Computed values

Task: estimate the rev-vdW-DF2 result for Pd2CoSn (#216) (remark: doubtful: it includes the strain energy of another functional's geometry).
Answer: formation energy -0.17 eV/atom

Task: estimate the PET-MAD-S 1.6 (machine-learned potential) result for Mo16AgAu (#12) (-0.8% uniaxial strain along [100]).
Answer: volume 16.0 Å³/atom

Task: estimate the AM05 result for Ta6FeP2 (#189).
Answer: formation energy -0.54 eV/atom

Q: What does PBEsol+U+SOC give for MnGe4S5 (#79) (remark: not the ground state)?
A: The largest spin moment on one atom is 4.498 μB and the largest orbital moment on one atom, in size is 0.004 μB.

Task: estimate the LDA result for Ge8Bi2AsP3 (#6).
Answer: volume 19.8 Å³/atom

Task: estimate the SG4 result for V2Cu (#69) (+2.4% biaxial strain in the (001) plane).
Answer: volume 12.8 Å³/atom

Q: What does HSE06+BSE give for Kr (#225) (at 2 GPa)?
A: The extinction coefficient at 193 nm is 0.000.

Task: estimate the EV93 result for CO2 (C2/c) (at 6 GPa).
Answer: hole mass (harmonic mean over directions) 2.724 m_e

Q: What does PET-OMat-S (machine-learned potential) give for FePd6Sb (#123) (remark: without LO-TO splitting)?
A: The highest zone-center phonon is 202 cm-1.

Task: estimate the HSE06 result for TiTe3Se (#40).
Answer: lowest optical phonon at the zone centre (negative if imaginary) 57.40 cm⁻¹

Q: What does PBEsol give for TaAs (#194)?
A: The volume is 21.3 Å³/atom.

Q: What does PET-OMat-S (machine-learned potential) give for Sr5CaAl4 (P4/mmm)?
A: The bulk modulus is 22 GPa.

Q: What does MS1 give for Sn7C7Si2 (#156)?
A: The density of states within about 0.4 eV of the Fermi level is 0.222 states/eV per atom.

Q: What does PBEsol+SOC give for RuNiAl2 (P4/mmm)?
A: The density of states within about 0.2 eV of the Fermi level is 0.349 states/eV per atom.

Q: What does rVV10 give for C5H10F6N2O4Se2 (#14)?
A: The volume is 11.4 Å³/atom.

Task: estimate the r2SCAN+D3(BJ) result for POF (P21) (remark: doubtful).
Answer: hole mass (harmonic mean over directions) 1.056 m_e

Task: estimate the r²SCAN result for TaTiCo10 (#47) (remark: doubtful).
Answer: density of states within about 0.4 eV of the Fermi level 0.731 states/eV per atom, spin polarisation near the Fermi level -56.52 % and largest spin moment on one atom 1.781 μB

Q: What does rVV10 give for MgSn3O4 (#107)?
A: The formation energy is -1.67 eV/atom.

Q: What does HSE06 give for ZnCrF6 (#148)?
A: The calculated band gap is 3.16 eV.

Task: estimate the WC result for MoAg (Pmma).
Answer: density of states within about 0.2 eV of the Fermi level 0.849 states/eV per atom and mean Fermi velocity 3.748 10⁵ m/s

Q: What does r²SCAN give for Cr2TaNbC4 (#166) (R-3m order with 40% unlike pairs)?
A: The volume is 10.2 Å³/atom.

Task: estimate the MACE-MPA-0 (machine-learned potential) result for Zr2MnIr2CuAl2 (#115) (remark: without LO-TO splitting).
Answer: highest zone-center phonon 283 cm-1

Task: estimate the SevenNet-l3i5+D3(BJ) (machine-learned potential) result for K3SbO4 (Imm2).
Answer: volume 22.0 Å³/atom

Q: What does LDA give for KNbN2 (#227)?
A: The electron effective mass is 0.45 m_e.